Calculated properties

When AuTeI in P21/c (+1.5% biaxial strain in the (010) plane) is calculated with PBE+D3(BJ), the maximum first-shell Te–neighbour separation r_max is 2.704 Å and the εzz (z normal to the (010) plane) is -1.675 %.

We ran PBEsol on ordered SnSe0.5Te0.5 in Cm (+0.75% uniaxial strain along [001]) and found that its maximum first-shell Te–neighbour separation r_max is 3.231 Å and its avg. transverse strain εT is -0.255 %.

When BaNiSTe in Pmm2 (at 1 GPa) is calculated with PBEsol, the maximum first-shell Te–neighbour separation r_max is 2.522 Å and the change in cell volume is -1.838 %.

We ran PBEsol on Ag2In2SeTe3 in C2 (-1.2% biaxial strain in the (001) plane) and found that its maximum first-shell Te–neighbour separation r_max is 2.800 Å and its εzz (z normal to the (001) plane) is 1.470 %.

When IrTe2 in C2/m (-1% biaxial strain in the (001) plane) is calculated with r2SCAN, the maximum first-shell Te–neighbour separation r_max is 2.973 Å and the εzz (z normal to the (001) plane) is 1.157 %.

When ordered W0.5Mo0.5Te2 in P21/m (+1.2% biaxial strain in the (001) plane) is calculated with rVV10, the maximum first-shell Te–neighbour separation r_max is 2.906 Å and the εzz (z normal to the (001) plane) is -1.583 %.

We ran PBEsol on BeGeCTe in I212121 (+1.5% biaxial strain in the (010) plane) and found that its maximum first-shell Te–neighbour separation r_max is 2.617 Å and its εzz (z normal to the (010) plane) is -1.774 %.

We ran PBE+D3(BJ) on InAlSe2Te in Cm (+0.75% uniaxial strain along [100]) and found that its maximum first-shell Te–neighbour separation r_max is 3.281 Å and its avg. transverse strain εT is -0.179 %.